| formula | space group | case | theory | result |
|---|---|---|---|---|
| Ga6AlP2As5 | R3m | Se substituting for P (next to 4 Ga), 25% Se | r²SCAN | computed energy gap between occupied and unoccupied states 0.000 eV |
| ferroelectric LiNbO3 | R3c | (11-20) surface, 10.1 Å film | MACE-MPA-0 (machine-learned potential) | specific surface energy 0.94 J m-2 |
| Ti-Al-Cu compound Ti₂AlCu | P4/mmm | neutral N interstitial, 32-atom supercell, referenced to the pure elements | PET-OMat-S (machine-learned potential) | formation energy E_f -2.43 eV |
| CoFe | - | (110) film, about 10 Å thick, with Ag for the outermost Fe | PBEsol | work function 4.87 eV |
| SrB₄S₇ | Pmn2₁ | As replacing S (site 4 of 4), doped with 7.14% arsenic | HSE06@PBE | computed energy gap between occupied and unoccupied states 1.469 eV; net spin magnetic moment per cell 1 μB; largest atomic spin magnetic moment 0.282 μB |
| CsKAg₂TiTe₄ | Pma2 | - | r²SCAN | ρ_calc 4.963 g/cm3; mean NN distance 2.938 Å; lattice parameter a 15.02 Å; b-axis lattice constant 6.494 Å; cell length c 6.492 Å; mean Cs–neighbor distance (18 nearest neighbors) 4.236 Å |
| Au-Zn compound AuZn | P6₃/mmc | neutral vacancy on the Zn sublattice, 32-site supercell | PBEsol | average outward displacement of the defect's nearest neighbors -0.053 Å; maximum host-atom displacement 0.053 Å |
| gold bromide AuBr | Fddd | Te replacing Br, biaxial ε∥ = +2% on (110), doping level 1/16 | PBEsol | net spin magnetic moment per cell 1 μB; largest atomic spin magnetic moment 0.366 μB |
| TiP-type ZrAs | P63/mmc | (11-20) surface, 9.5 Å film | r²SCAN | electronic density of states near the Fermi level (within about 0.2 eV) 0.529 states/eV per atom |
| ZnSiN₂ | R3m | (11-20) face, thickness t = 6.1 Å | PBE+D3(BJ) | CBM depth below vacuum 4.13 eV |
| Co3ZnSi5 | P3m1 | (11-20) surface, 7.6 Å film | WC | work function 4.46 eV |
| MgCdZn2O4 | Pm | Cu substituting for Zn (site 1 of 2), 25% Cu | PBE | lattice parameter a 5.415 Å; b-axis lattice constant 3.355 Å; cell length c 5.888 Å; average bond length at the dopant site (4 nearest neighbors) 2.042 Å; relative change in volume per atom -0.347 % |
| potassium yttrium sulfide KYS₂ | R-3m | (11-20) face, thickness t = 10.1 Å | r2SCAN+D3(BJ) | CBM depth below vacuum 2.26 eV |
| HfTaS₂Se₂ | Pm | - | PBE+D3(BJ) | lattice parameter a 5.922 Å; b-axis lattice constant 3.503 Å; cell length c 6.095 Å; ρ_calc 7.637 g/cm3; mean NN distance 2.527 Å; lattice angle β of the conventional cell 90.16 ° |
| Hf₃S₄Se₂ | P3m1 | - | PBE+D3(BJ) | computed maximum gap around the Fermi energy 0.486 eV; computed energy gap between occupied and unoccupied states 0.486 eV |
| Pb₇S₆Se | C2/m | (1 1 0) face, thickness t = 8.3 Å | PBEsol | computed direct band gap 1.166 eV |